crystal	symmetry	system	method	remark	result
ordered Mg0.5Zn0.5O	R3m	-1.2% equibiaxial strain in (0001)	DFT (PBEsol)	-	V/N 11.7 Å^3/atom
niobium monohydride (NbH)	I4/mmm	-	DFT (PBEsol)	without LO-TO splitting	top zone-centre optical mode 1728 1/cm